DFT results

amorphous InGaZnO4 quenched at 270 K/ps, In atom (with a share of the trapped electrons; neighbours O at 2.11, 2.18 and 2.23 Å; nearest metal In at 2.80 Å; 3.6 Å from the defect) at interstitial H (charge -1; as a hydroxyl; nearest metals Ga at 2.3 Å, Ga at 2.8 Å, In at 3.3 Å, In at 3.3 Å and In at 3.6 Å) by HSE06 ΔSCF on r2SCAN geometries (remark: not checked against measurements; a learned potential made the glass; metals trap two of the electrons, and in HSE06 such forms are almost never as stable as charge +1; without the cell's charged background, about 0.2 eV higher per unit of positive charge) -> In 3d core-level binding energy shift relative to the In average in the defect-free film -0.61 eV